Calculated properties

At the DFT-r2SCAN level, NpAu₂Sn₂ (space group No. 139) (remark: not the ground state) shows a calculated bandgap of 0.0 eV.

According to MACE-MPA-0 (machine-learned potential), Cs3RbLi2BiAs (space group P3m1) has a second-order elastic constant C11 of 9.79 GPa, a second-order elastic constant C12 of 15.99 GPa, a second-order elastic constant C13 of 6.52 GPa, a second-order elastic constant C33 of 10.21 GPa and a second-order elastic constant C44 of 5.72 GPa.

At the DFT-r2SCAN level, LaBiS (space group No. 129) (biaxially strained by -2.4% in the (001) plane) (remark: doubtful: the k-mesh, or the interpolation on it, may be too coarse) shows a N(E) within ~0.2 eV of EF of 0.089 states/eV per atom.

At the rev-vdW-DF2 level, WMn₃Te₈ (space group No. 166) shows a ρ_calc of 7.328 g/cm^3, a nearest-neighbor distance averaged over all atoms of 2.685 Å, an a-axis length of 7.425 Å, a cell length c of 19.50 Å and an average of the 6 shortest interatomic distances from the W site of 2.726 Å.

At the DFT-HSE06 level, Pb2Ge3O8 (space group C2/m) shows a calculated bandgap of 4.4 eV.

According to DFT-PBEsol, Zr₃Ru₂Pt (space group No. 123) (biaxially strained by +1% in the (001) plane) has a V/N of 17 Å³/atom.

At the PET-OMat-S (machine-learned potential) level, IrAg2CuAl4 (space group P3m1) shows a formation energy of -0.3 eV/atom.

At the DFT-HSE06 level, ordered SnS₀.₂Te₀.₈ (space group No. 166) (biaxially strained by +2% in the (10-10) plane) shows a calculated bandgap of 0.0 eV.

At the DFT-PBEsol level, Fe₂Co₂Al₃Si (space group No. 123) (P4/mmm-ordered, unlike-pair fraction 25%) shows a formation energy of -0.6 eV/atom.

At the DFT-r2SCAN level, LaZrAs₂ (space group No. 166) shows a V/N of 24 Å³/atom.

According to DFT-PBEsol, VMo2NbO8 (space group P2/m) (+0.5% biaxial strain in the (100) plane) has a V/N of 11 Å³/atom.

According to HISS, Co₆PtNi (space group No. 12) (+2.4% uniaxial deformation along [100]) has a magnetic moment of 1.6 μB per atom.

At the DFT-r2SCAN level, TaFe4Zn (space group F-43m) shows a magnetic moment of 1.2 μB per atom.

At the MGGAC level, K₂Li₂HfS₄ (space group No. 12) (remark: doubtful) shows a hole effective mass mh* harmonically averaged over directions of 0.847 m₀.

According to PET-OMat-S (machine-learned potential), Cd₆S₂SeTe₃ (space group No. 12) has a lowest ω_opt(Γ) (< 0 if imaginary) of -41.25 cm^-1.

At the DFT-HSE06 level, CsCl-type LaIn (space group No. 221) shows a second-order elastic constant C44 of 44.03 GPa, a Poisson's ratio (Hill) of 0.286, a polycrystalline P-wave velocity of 3.534 km s⁻¹, an aggregate shear-wave velocity VS of 1.933 km s⁻¹ and a ΘD (elastic) of 204.7 K.